Simulation summary

vdW-DF3-opt1 run on monoclinic PtTaNbS4Se2 (#8) finished: density of states within about 0.4 eV of the Fermi level = 0.167 states/eV per atom
r2SCAN+SOC run on tetragonal ZrAu (#129) finished: density of states within about 0.4 eV of the Fermi level = 0.517 states/eV per atom
PBEsol run on orthorhombic Sr2Rh4ZnSn3 (#21), antimony on the tin site (5-fold site), substituted fraction x = 1/9 finished: density of states within about 0.4 eV of the Fermi level = 0.487 states/eV per atom
HSE06 run on trigonal Sc3Zr3MnAs2 (#157), neutral manganese-on-scandium antisite, 27-atom simulation cell finished: density of states within about 0.4 eV of the Fermi level = 0.600 states/eV per atom, spin polarisation near the Fermi level = 23.38 %, net spin moment of the cell = 8.434 μB, largest spin moment on one atom = 4.289 μB
HSE12s run on GdFeO3-type lanthanum titanium trioxide, fluorine on the oxygen site (5-fold site), F doping level: 4.17% (remark: doubtful: the cells may differ in a second way, such as a distortion that only some of them made, so their differences needn't come from the stated change) finished: density of states within about 0.4 eV of the Fermi level = 0.215 states/eV per atom
PBEsol run on HfPt9Zn2 (P4/mmm), Pd substituting for Pt (site 3 of 4), 1 in 18 finished: density of states within about 0.4 eV of the Fermi level = 0.683 states/eV per atom
r2SCAN run on tetragonal Ti4AuIn3 (#123), tin on the indium site (site 2 of 2), substituted fraction x = 1/12 finished: density of states within about 0.4 eV of the Fermi level = 0.848 states/eV per atom
GAM run on rhombohedral Sc2Pd4ZnIn (#166), silver on the indium site, substituted fraction x = 1/4 finished: density of states within about 0.4 eV of the Fermi level = 0.606 states/eV per atom
SCAN+rVV10 run on tetragonal PdNiGa (#129) finished: density of states within about 0.4 eV of the Fermi level = 0.598 states/eV per atom
LDA run on tetragonal Ti2MoSi2 (#127), tungsten on the molybdenum site, substituted fraction x = 1/6 finished: density of states within about 0.4 eV of the Fermi level = 0.514 states/eV per atom
r2SCAN run on L1₂-ordered Pt3Ag, iron on the silver site, substituted fraction x = 1/8 finished: density of states within about 0.4 eV of the Fermi level = 0.811 states/eV per atom, spin polarisation near the Fermi level = -5.23 %, net spin moment of the cell = 4.524 μB, largest spin moment on one atom = 3.616 μB
WC run on orthorhombic TiCoNiCu (#47) finished: density of states within about 0.4 eV of the Fermi level = 0.432 states/eV per atom